Computed values

harmonic transition-state theory on rev-vdW-DF2 predicts that WHBr* dissociation to WH* + Br* at the (110) surface of tungsten (remark: this method missed its lab check on barriers) has a log₁₀ of the forward rate constant k<sub>f</sub> (s⁻¹) at 200 °C of 8.2, a log₁₀ of the forward rate constant k<sub>f</sub> (s⁻¹) at 300 °C of 9.0, a log₁₀ of the forward rate constant k<sub>f</sub> (s⁻¹) at 400 °C of 9.5 and a log10 of the backward rate constant in site⁻¹ s⁻¹ at 300 °C and unit coverages of 11.0.
harmonic transition-state theory on RPBE//rev-vdW-DF2 gives the reaction SiCl3* → SiCl2* + Cl* on Si-terminated tetragonal WSi2(112) a log₁₀ of the forward rate constant k<sub>f</sub> (s⁻¹) at 200 °C of 5.8, a log₁₀ of the forward rate constant k<sub>f</sub> (s⁻¹) at 300 °C of 7.0, a log₁₀ of the forward rate constant k<sub>f</sub> (s⁻¹) at 400 °C of 7.8 and a log10 of the backward rate constant in site⁻¹ s⁻¹ at 300 °C and unit coverages of 5.3.
harmonic transition-state theory on RPBE//rev-vdW-DF2 gives the TiI4 + AlCl3 → AlCl3I + TiI3 reaction with all species adsorbed on Al-terminated Al3Ti(110) (remark: the program warned about an electronic state; only an estimate, as no saddle converged) a log10 of the site-normalized forward rate constant in s⁻¹ at unit coverages, 200 °C of -4.1, a log10 of the site-normalized forward rate constant in s⁻¹ at unit coverages, 300 °C of -1.1, a log10 of the site-normalized forward rate constant in s⁻¹ at unit coverages, 400 °C of 1.0 and a log10 of the backward rate constant in site⁻¹ s⁻¹ at 300 °C and unit coverages of 2.4.
harmonic transition-state theory on rev-vdW-DF2 gives Al(CH<sub>3</sub>)<sub>3</sub>I* dissociation to Al(CH<sub>3</sub>)<sub>2</sub>I* + CH<sub>3</sub>* on Al<sub>3</sub>Ta(110)-Al (remark: this method missed its lab check on barriers; only an estimate, as no saddle converged) a log₁₀ of the forward rate constant k<sub>f</sub> (s⁻¹) at 200 °C of 7.8, a log₁₀ of the forward rate constant k<sub>f</sub> (s⁻¹) at 300 °C of 8.7, a log₁₀ of the forward rate constant k<sub>f</sub> (s⁻¹) at 400 °C of 9.3 and a log10 of the backward rate constant in site⁻¹ s⁻¹ at 300 °C and unit coverages of 3.8.
harmonic transition-state theory on RPBE//rev-vdW-DF2 predicts that Si(CH<sub>3</sub>)<sub>2</sub>(OH)(ads) → Si(CH<sub>3</sub>)<sub>2</sub>(ads) + OH(ads) on Ru(0001) has a log₁₀ of the forward rate constant k<sub>f</sub> (s⁻¹) at 200 °C of 4.0, a log₁₀ of the forward rate constant k<sub>f</sub> (s⁻¹) at 300 °C of 5.6, a log₁₀ of the forward rate constant k<sub>f</sub> (s⁻¹) at 400 °C of 6.7 and a log10 of the backward rate constant in site⁻¹ s⁻¹ at 300 °C and unit coverages of 8.6.
harmonic transition-state theory on rev-vdW-DF2 gives the reaction Co(Me-amd)2* + H* → Co(Me-amd)* + HMe-amd* on Si-terminated CoSi2(111) (HMe-amd: N,N'-dimethylacetamidine, Me-amd: N,N'-dimethylacetamidinate) (remark: this method missed its lab check on barriers) a log10 of the site-normalized forward rate constant in s⁻¹ at unit coverages, 200 °C of 5.5, a log10 of the site-normalized forward rate constant in s⁻¹ at unit coverages, 300 °C of 6.8, a log10 of the site-normalized forward rate constant in s⁻¹ at unit coverages, 400 °C of 7.8 and a log10 of the backward rate constant in site⁻¹ s⁻¹ at 300 °C and unit coverages of 0.6.
harmonic transition-state theory on optB88-vdW//rev-vdW-DF2 predicts that CH<sub>3</sub>CCHC(CH<sub>3</sub>)O* → CH<sub>3</sub>CCHCCH<sub>3</sub>* + O* on Al/Ir-terminated IrAl(110) (remark: the same calculation in rev-vdW-DF2 missed its lab check on barriers) has a log₁₀ of the forward rate constant k<sub>f</sub> (s⁻¹) at 200 °C of 8.5, a log₁₀ of the forward rate constant k<sub>f</sub> (s⁻¹) at 300 °C of 9.3, a log₁₀ of the forward rate constant k<sub>f</sub> (s⁻¹) at 400 °C of 9.8 and a log10 of the backward rate constant in site⁻¹ s⁻¹ at 300 °C and unit coverages of 2.9.
harmonic transition-state theory on optB88-vdW//rev-vdW-DF2 gives the reaction CH3C(O)NCH* + O* → CH3C(O)NC* + OH* on Rh(111) (remark: the same calculation in rev-vdW-DF2 missed its lab check on barriers) a log10 of the site-normalized forward rate constant in s⁻¹ at unit coverages, 200 °C of -1.2, a log10 of the site-normalized forward rate constant in s⁻¹ at unit coverages, 300 °C of 1.5, a log10 of the site-normalized forward rate constant in s⁻¹ at unit coverages, 400 °C of 3.4 and a log10 of the backward rate constant in site⁻¹ s⁻¹ at 300 °C and unit coverages of -0.3.
harmonic transition-state theory on rev-vdW-DF2 gives the reaction CN* → C* + N* on Si-terminated IrSi(011) (axes b < a < c) (remark: this method missed its lab check on barriers; the barrier may be too low, as DFT didn't follow the whole path) a log₁₀ of the forward rate constant k<sub>f</sub> (s⁻¹) at 200 °C of -18.9, a log₁₀ of the forward rate constant k<sub>f</sub> (s⁻¹) at 300 °C of -13.4, a log₁₀ of the forward rate constant k<sub>f</sub> (s⁻¹) at 400 °C of -9.5 and a log10 of the backward rate constant in site⁻¹ s⁻¹ at 300 °C and unit coverages of 5.0.
harmonic transition-state theory on optB88-vdW//rev-vdW-DF2 gives CH<sub>2</sub>CHCH<sub>2</sub>* → CH<sub>2</sub>CHCH* + H* on Al/Ni-terminated NiAl(110) (remark: the same calculation in rev-vdW-DF2 missed its lab check on barriers) a log₁₀ of the forward rate constant k<sub>f</sub> (s⁻¹) at 200 °C of 3.6, a log₁₀ of the forward rate constant k<sub>f</sub> (s⁻¹) at 300 °C of 5.2, a log₁₀ of the forward rate constant k<sub>f</sub> (s⁻¹) at 400 °C of 6.2 and a log10 of the backward rate constant in site⁻¹ s⁻¹ at 300 °C and unit coverages of 6.8.
harmonic transition-state theory on r2SCAN+rVV10//rev-vdW-DF2 gives the reaction Mo(NH2)I2* + H* → Mo(NH2)I* + HI* on Mo/N-terminated β-Mo2N(001) (remark: the same calculation in rev-vdW-DF2 missed its lab check on barriers; the program warned about an electronic state; the barrier may be far too high, as the path may not begin at the reactant's lowest pose; probably too high; only an estimate, as no saddle converged) a log10 of the site-normalized forward rate constant in s⁻¹ at unit coverages, 200 °C of -11.9, a log10 of the site-normalized forward rate constant in s⁻¹ at unit coverages, 300 °C of -7.3, a log10 of the site-normalized forward rate constant in s⁻¹ at unit coverages, 400 °C of -4.1 and a log10 of the backward rate constant in site⁻¹ s⁻¹ at 300 °C and unit coverages of 10.5.
harmonic transition-state theory on rev-vdW-DF2 predicts that Al(CH<sub>3</sub>CH(CH<sub>2</sub>)CH<sub>3</sub>)Cl(ad) dissociation to Al(CH<sub>3</sub>CH(CH<sub>2</sub>)CH<sub>3</sub>)(ad) + Cl(ad) over RhAl(110) (Al/Rh termination) (remark: this method missed its lab check on barriers) has a log₁₀ of the forward rate constant k<sub>f</sub> (s⁻¹) at 200 °C of 11.3, a log₁₀ of the forward rate constant k<sub>f</sub> (s⁻¹) at 300 °C of 11.5, a log₁₀ of the forward rate constant k<sub>f</sub> (s⁻¹) at 400 °C of 11.6 and a log10 of the backward rate constant in site⁻¹ s⁻¹ at 300 °C and unit coverages of 11.5.
harmonic transition-state theory on optB88-vdW//rev-vdW-DF2 gives CF<sub>2</sub>* dissociation to CF* + F* at the (211) surface of iridium (remark: the same calculation in rev-vdW-DF2 missed its lab check on barriers) a log₁₀ of the forward rate constant k<sub>f</sub> (s⁻¹) at 200 °C of 5.8, a log₁₀ of the forward rate constant k<sub>f</sub> (s⁻¹) at 300 °C of 7.0, a log₁₀ of the forward rate constant k<sub>f</sub> (s⁻¹) at 400 °C of 7.8 and a log10 of the backward rate constant in site⁻¹ s⁻¹ at 300 °C and unit coverages of 1.7.
harmonic transition-state theory on optB88-vdW//rev-vdW-DF2 predicts that BHCl* dissociation to BH* + Cl* at the (110) surface of molybdenum (remark: the same calculation in rev-vdW-DF2 missed its lab check on barriers) has a log₁₀ of the forward rate constant k<sub>f</sub> (s⁻¹) at 200 °C of 9.3, a log₁₀ of the forward rate constant k<sub>f</sub> (s⁻¹) at 300 °C of 9.9, a log₁₀ of the forward rate constant k<sub>f</sub> (s⁻¹) at 400 °C of 10.3 and a log10 of the backward rate constant in site⁻¹ s⁻¹ at 300 °C and unit coverages of 3.2.
harmonic transition-state theory on RPBE//rev-vdW-DF2 gives the reaction MoO2Cl2* + Si* → MoO2Cl* + SiCl* on Mo/Si-terminated tetragonal MoSi2(110) a log10 of the site-normalized forward rate constant in s⁻¹ at unit coverages, 200 °C of 5.9, a log10 of the site-normalized forward rate constant in s⁻¹ at unit coverages, 300 °C of 7.3, a log10 of the site-normalized forward rate constant in s⁻¹ at unit coverages, 400 °C of 8.2 and a log10 of the backward rate constant in site⁻¹ s⁻¹ at 300 °C and unit coverages of 6.8.
harmonic transition-state theory on r2SCAN+rVV10//rev-vdW-DF2 predicts that the reaction Si3H8* + Cl* → SiH3SiH2SiH2* + HCl* on Si-terminated TiSi(210) (axes b < c < a) (remark: the same calculation in rev-vdW-DF2 missed its lab check on barriers; an adsorbate has partly split; a lower path, on which other bonds change too, may exist) has a log10 of the site-normalized forward rate constant in s⁻¹ at unit coverages, 200 °C of -3.0, a log10 of the site-normalized forward rate constant in s⁻¹ at unit coverages, 300 °C of -0.1, a log10 of the site-normalized forward rate constant in s⁻¹ at unit coverages, 400 °C of 1.9 and a log10 of the backward rate constant in site⁻¹ s⁻¹ at 300 °C and unit coverages of 7.2.
harmonic transition-state theory on rev-vdW-DF2 gives the reaction CH3CH(CH3)NCHCHNC(CH2)CH3* → CH3CH(CH3)NCHCHNC(CH)CH3* + H* on Al/Co-terminated CoAl(110) (remark: this method missed its lab check on barriers; the program warned about an electronic state) a log₁₀ of the forward rate constant k<sub>f</sub> (s⁻¹) at 200 °C of 11.5, a log₁₀ of the forward rate constant k<sub>f</sub> (s⁻¹) at 300 °C of 11.9, a log₁₀ of the forward rate constant k<sub>f</sub> (s⁻¹) at 400 °C of 12.1, a log10 of the backward rate constant in site⁻¹ s⁻¹ at 300 °C and unit coverages of 8.1 and a log10 of the reactive uptake coefficient per gas-surface collision at T = 300 °C of 0.0.
harmonic transition-state theory on r2SCAN+rVV10//rev-vdW-DF2 gives the step MoI<sub>4</sub>* + Si* → MoI<sub>3</sub>* + SiI* on Mo<sub>5</sub>Si<sub>3</sub>(110) with Si termination (remark: the same calculation in rev-vdW-DF2 missed its lab check on barriers) a log10 of the site-normalized forward rate constant in s⁻¹ at unit coverages, 200 °C of 6.2, a log10 of the site-normalized forward rate constant in s⁻¹ at unit coverages, 300 °C of 7.4, a log10 of the site-normalized forward rate constant in s⁻¹ at unit coverages, 400 °C of 8.3 and a log10 of the backward rate constant in site⁻¹ s⁻¹ at 300 °C and unit coverages of -10.6.
harmonic transition-state theory on rev-vdW-DF2 predicts that the reaction ScCp3* → ScCp2* + (Cp)* on Al/Sc-terminated Al3Sc(111) (remark: this method missed its lab check on barriers; no saddle, as the path falls straight to the products) has a log₁₀ of the forward rate constant k<sub>f</sub> (s⁻¹) at 200 °C of 11.6, a log₁₀ of the forward rate constant k<sub>f</sub> (s⁻¹) at 300 °C of 11.7, a log₁₀ of the forward rate constant k<sub>f</sub> (s⁻¹) at 400 °C of 11.8, a log10 of the backward rate constant in site⁻¹ s⁻¹ at 300 °C and unit coverages of 3.6 and a log10 of the reactive uptake coefficient per gas-surface collision at T = 300 °C of 0.0.
harmonic transition-state theory on rev-vdW-DF2 gives dissociation of adsorbed SiClOC(CH<sub>3</sub>)(CHC(CH<sub>3</sub>)(O)) into adsorbed SiOC(CH<sub>3</sub>)(CHC(CH<sub>3</sub>)(O)) and an adsorbed Cl atom on the Co/Si-terminated (100) surface of CoSi (remark: this method missed its lab check on barriers; a lower path, on which other bonds change too, may exist) a log₁₀ of the forward rate constant k<sub>f</sub> (s⁻¹) at 200 °C of 6.7, a log₁₀ of the forward rate constant k<sub>f</sub> (s⁻¹) at 300 °C of 7.8, a log₁₀ of the forward rate constant k<sub>f</sub> (s⁻¹) at 400 °C of 8.6 and a log10 of the backward rate constant in site⁻¹ s⁻¹ at 300 °C and unit coverages of 9.5.
harmonic transition-state theory on optB88-vdW//rev-vdW-DF2 predicts that the reaction CH3N* → CH2N* + H* on Ni/Si-terminated NiSi(111) (remark: the same calculation in rev-vdW-DF2 missed its lab check on barriers) has a log₁₀ of the forward rate constant k<sub>f</sub> (s⁻¹) at 200 °C of 2.7, a log₁₀ of the forward rate constant k<sub>f</sub> (s⁻¹) at 300 °C of 4.4, a log₁₀ of the forward rate constant k<sub>f</sub> (s⁻¹) at 400 °C of 5.6 and a log10 of the backward rate constant in site⁻¹ s⁻¹ at 300 °C and unit coverages of 2.7.
harmonic transition-state theory on RPBE//rev-vdW-DF2 gives TiBr<sub>4</sub>* → TiBr<sub>3</sub>* + Br* on N/Ti-terminated TiN(100) a log₁₀ of the forward rate constant k<sub>f</sub> (s⁻¹) at 200 °C of 3.6, a log₁₀ of the forward rate constant k<sub>f</sub> (s⁻¹) at 300 °C of 5.3, a log₁₀ of the forward rate constant k<sub>f</sub> (s⁻¹) at 400 °C of 6.4, a log10 of the backward rate constant in site⁻¹ s⁻¹ at 300 °C and unit coverages of 8.1 and a log10 of the reactive uptake coefficient per gas-surface collision at T = 300 °C of 0.0.
harmonic transition-state theory on r2SCAN+rVV10//rev-vdW-DF2 gives the conversion of Ta(NH<sub>3</sub>)I<sub>4</sub>* to Ta(NH<sub>2</sub>)(HI)I<sub>3</sub>* on N-terminated ε-TaN(10-11) (remark: the same calculation in rev-vdW-DF2 missed its lab check on barriers; only an estimate, as no saddle converged) a log₁₀ of the forward rate constant k<sub>f</sub> (s⁻¹) at 200 °C of -7.1, a log₁₀ of the forward rate constant k<sub>f</sub> (s⁻¹) at 300 °C of -3.6, a log₁₀ of the forward rate constant k<sub>f</sub> (s⁻¹) at 400 °C of -1.0 and a log10 of the reverse rate coefficient in s⁻¹ at 300 °C of 5.6.
harmonic transition-state theory on optB88-vdW//rev-vdW-DF2 predicts that CH<sub>3</sub>C(N)NC(CH<sub>2</sub>)CH<sub>2</sub>O* dissociation to CH<sub>3</sub>C(N)NC(CH<sub>2</sub>)CHO* + H* at the (111) surface of copper (remark: the same calculation in rev-vdW-DF2 missed its lab check on barriers) has a log₁₀ of the forward rate constant k<sub>f</sub> (s⁻¹) at 200 °C of 4.9, a log₁₀ of the forward rate constant k<sub>f</sub> (s⁻¹) at 300 °C of 6.4, a log₁₀ of the forward rate constant k<sub>f</sub> (s⁻¹) at 400 °C of 7.5 and a log10 of the backward rate constant in site⁻¹ s⁻¹ at 300 °C and unit coverages of 9.4.